Simulation summary

At the transition-state theory on HSE06-D3(BJ)//r²SCAN+rVV10 level, the reaction O-H* + HfCl4 → O-HfCl3* + HCl at a full inhibitor layer of iodoethane (bound by EtI → C2H5* + I*; 1.7 per nm²), less one molecule per cell, on amorphous HfO2 with 6.7 OH/nm² (surface cell area 1.19 nm², p = 10 Pa) (remark: not checked against measurements; one patch of a glass that a learned potential made; with estimated vibrations) shows an Arrhenius activation energy of the reaction from the adsorbed state at 250 °C of 1.53 eV, a log10(k/s⁻¹) from the adsorbed state at 250 °C of -1.6, a log10 of the reverse rate constant in s⁻¹ at 250 °C of 4.6, a −kB d ln k_des/d(1/T) of the gaseous product at 250 °C of 0.54 eV, a log10 k_des (k_des in s⁻¹) for the gaseous product at 250 °C of 9.0 and a log10 of the reaction probability at 250 °C of 0.0.
According to transition-state theory on r²SCAN+rVV10, the reaction [C5H13O2Si]* + Ru(dmbd)(CO)3 → [C5H13O2Si]Ru(dmbd)(CO)2* + CO (Ru(dmbd)(CO)3 = tricarbonyl(2,3-dimethylbutadiene)ruthenium) at a full inhibitor layer of trimethoxy(propyl)silane (bound by Si(nPr)(OMe)3 + H* → SiC5H13O2* + CH4O; 2.8 per nm²), less one molecule per cell, on amorphous SiO2 with 4.1 OH/nm² (surface cell area 1.45 nm², p = 10 Pa) (remark: not checked against measurements; an unconfirmed saddle; one patch of a glass that a learned potential made; the slab has a lower form; with estimated vibrations) has an Arrhenius activation energy of the reaction from the adsorbed state at 250 °C of 2.05 eV, a log10 of the frequency factor for reaction of the adsorbed molecule in s⁻¹ at 250 °C of 11.1, a log10(k/s⁻¹) from the adsorbed state at 250 °C of -8.7, a log10 of the reverse rate constant in s⁻¹ at 250 °C of 11.4 and a log10 of the reaction probability at 250 °C of -19.5.
According to transition-state theory on rev-vdW-DF2//r²SCAN+rVV10, the reaction MoCp2H2 → MoH(C5H5)2* + H* (MoCp2H2 = bis(cyclopentadienyl)dihydridomolybdenum) at a full inhibitor layer of (dimethylamino)trimethylsilane (bound by SiMe3(NMe2) → SiC5H14N* + ½ H2; 2.0 per nm²), less one molecule per cell, on clean (110) facet of W (surface cell area 1.48 nm², p = 10 Pa) (remark: not checked against measurements; from a constrained structure, not a true saddle; with estimated vibrations) has an Arrhenius activation energy of the reaction from the adsorbed state at 250 °C of 0.33 eV, a log10(k/s⁻¹) from the adsorbed state at 250 °C of 10.0 and a log10 of the reaction probability at 250 °C of 0.0.
At the transition-state theory on r²SCAN+rVV10 level, the reaction RuO3(OH)* + H2 → (RuO3(OH)·H2)* (with its H-H bond parted) on hydroxylated monoclinic ZrO2(-111), with 4.5 bridging OH per nm², carrying the product of O-H* + RuO4 → O-RuO3(OH)* (surface cell area 1.33 nm², p = 10 Pa) (remark: not checked against measurements) shows an Arrhenius activation energy of the reaction from the adsorbed state at 250 °C of 0.14 eV, a log10 of the frequency factor for reaction of the adsorbed molecule in s⁻¹ at 250 °C of 11.3, a log10(k/s⁻¹) from the adsorbed state at 250 °C of 9.9, a log10 of the reverse rate constant in s⁻¹ at 250 °C of -17.2 and a log10 of the reaction probability at 250 °C of -3.5.
According to transition-state theory on optB88-vdW//r²SCAN+rVV10, the reaction Hf(OtBu)4 → C16H35HfO4* + H* (by C-H scission; Hf(OtBu)4 = tetrakis(tert-butoxo)hafnium) at a full inhibitor layer of pyridine (bound by pyridine → C5H4N* + ½ H2; 4.7 per nm²) on clean (111) facet of Cu (surface cell area 1.48 nm², p = 10 Pa) (remark: not checked against measurements; a higher saddle may lie on the way; the inhibitors move aside, over an unknown barrier; with estimated vibrations) has an Arrhenius activation energy of the reaction from the adsorbed state at 250 °C of 3.17 eV, a log10(k/s⁻¹) from the adsorbed state at 250 °C of -19.0, a log10 of the reverse rate constant in s⁻¹ at 250 °C of 9.5 and a log10 of the reaction probability at 250 °C of -29.6.
According to transition-state theory on rev-vdW-DF2//r²SCAN+rVV10, the reaction WCl4* + H2 → WHCl3* + HCl on N-WCl4* on amorphous Si3N4 (4.3 NH2 nm⁻², 4.3 NH nm⁻²) formed from WCl5 and N-H* by HCl elimination (surface cell area 1.16 nm², p = 10 Pa) (remark: not checked against measurements; its edge-sharing tetrahedra may be unusually reactive; one patch of a glass that a learned potential made; the slab has a lower form) has an Arrhenius activation energy of the reaction from the adsorbed state at 250 °C of 1.14 eV, a log10(k/s⁻¹) from the adsorbed state at 250 °C of -0.5, a log10 of the reverse rate constant in s⁻¹ at 250 °C of 8.5, a −kB d ln k_des/d(1/T) of the gaseous product at 250 °C of 0.42 eV, a log10 k_des (k_des in s⁻¹) for the gaseous product at 250 °C of 11.0 and a log10 of the reaction probability at 250 °C of -14.1.
At the transition-state theory on r²SCAN+rVV10 level, the reaction RuO4 → RuO3* + O* at a full inhibitor layer of pivalic acid (bound by tBuCOOH → C5H9O2* + ½ H2; 3.8 per nm²) on clean (0001) facet of Ru (surface cell area 1.57 nm², p = 10 Pa) (remark: not checked against measurements; from a constrained structure, not a true saddle; the inhibitors move aside, over an unknown barrier; with estimated vibrations) shows an Arrhenius activation energy of the reaction from the adsorbed state at 250 °C of 0.09 eV, a log10 of the frequency factor for reaction of the adsorbed molecule in s⁻¹ at 250 °C of 13.2, a log10(k/s⁻¹) from the adsorbed state at 250 °C of 12.4, a log10 of the reverse rate constant in s⁻¹ at 250 °C of 3.0 and a log10 of the reaction probability at 250 °C of 0.0.
According to transition-state theory on rev-vdW-DF2//r²SCAN+rVV10, the reaction RuO4 → RuO3* + O* on (110)-oriented Mo with a (2×1) superstructure of O in threefold hollows (one O per two surface Mo atoms) (surface cell area 1.12 nm², p = 10 Pa) (remark: this method missed its lab check on sticking probabilities; a higher saddle may lie on the way; includes a rearrangement of the surface; other bonds change too; the adsorbed molecule has a nearly broken bond) has an Arrhenius activation energy of the reaction from the adsorbed state at 250 °C of 0.40 eV, a log10(k/s⁻¹) from the adsorbed state at 250 °C of 9.5 and a log₁₀ of the forward reaction rate per surface site (s⁻¹) at 250 °C, back reaction ignored of 4.3.
According to transition-state theory on HSE06-D3(BJ)//r²SCAN+rVV10, the reaction O-H* + HfCp(OMe)3 → O-Hf(C5H5)(OMe)2* + MeOH (HfCp(OMe)3 = (cyclopentadienyl)trimethoxohafnium) on amorphous Al2O3 with 7.2 OH per nm² (1.11 nm² cell, gas at 10 Pa) (remark: r2SCAN+rVV10 missed its lab check on sticking probabilities; a lower path may exist; one patch of a glass that a learned potential made; the slab has a lower form) has an Arrhenius activation energy of the reaction from the adsorbed state at 250 °C of 0.18 eV, a log10(k/s⁻¹) from the adsorbed state at 250 °C of 9.9, a log10 of the reverse rate constant in s⁻¹ at 250 °C of 11.1 and a log10 of the reaction probability at 250 °C of 0.0.
At the transition-state theory on HSE06-D3(BJ)//r²SCAN+rVV10 level, the reaction [C6H6N]* + Ru(tmm)(CO)3 → [C6H6N]Ru(tmm)(CO)2* + CO (Ru(tmm)(CO)3 = tricarbonyl(trimethylenemethane)ruthenium) at a full inhibitor layer of aniline (bound by aniline + OH* → C6H6N* + H2O; 3.9 per nm²) on amorphous Ta2O5 with 4.7 OH/nm² (surface cell area 1.27 nm², p = 10 Pa) (remark: not checked against measurements; one patch of a glass that a learned potential made; the slab has a lower form; with estimated vibrations) shows an Arrhenius activation energy of the reaction from the adsorbed state at 250 °C of 2.47 eV, a log10(k/s⁻¹) from the adsorbed state at 250 °C of -11.1, a log10 of the reverse rate constant in s⁻¹ at 250 °C of 12.4 and a log10 of the reaction probability at 250 °C of -24.3.
At the transition-state theory on HSE06-D3(BJ)//r²SCAN+rVV10 level, the reaction O-H* + TiCl4 → O-TiCl3* + HCl on amorphous TiO2 with 4.1 OH/nm² (surface cell area 1.46 nm², p = 10 Pa) (remark: r2SCAN+rVV10 missed its lab check on sticking probabilities; a higher saddle may lie on the way; one patch of a glass that a learned potential made; the adsorbed molecule has a nearly broken bond) shows an Arrhenius activation energy of the reaction from the adsorbed state at 250 °C of 0.37 eV and a log10(k/s⁻¹) from the adsorbed state at 250 °C of 9.5.
According to transition-state theory on optB88-vdW//r²SCAN+rVV10, the reaction MoCl5 → MoCl4* + Cl* at a full inhibitor layer of butyltrihydroxysilane (bound by Si(nBu)(OH)3 → SiC4H11O3* + ½ H2; 5.6 per nm²), less one molecule per cell, on bare TiN(100) slab (surface cell area 1.78 nm², p = 10 Pa) (remark: not checked against measurements; an unconfirmed saddle; the adsorbed precursor is ionized, so this holds only at about one per cell; with estimated vibrations) has an Arrhenius activation energy of the reaction from the adsorbed state at 400 °C of 0.53 eV, a log10(k/s⁻¹) from the adsorbed state at 400 °C of 6.8 and a log₁₀ of the forward reaction rate per surface site (s⁻¹) at 400 °C, back reaction ignored of 3.9.